First-principles data

| compound | symmetry | method | electric field gradient Vzz at Co [×10²¹ V/m²] | electric field gradient asymmetry η at the cobalt nucleus | Co NQCC (absolute value) [MHz] | highest nuclear quadrupole resonance frequency of cobalt [MHz] |
|---|---|---|---|---|---|---|
| Rb2TlCo2F7 | Imm2 | r²SCAN+U | 9.28 | 0.18 | 94.2 | 20.1 |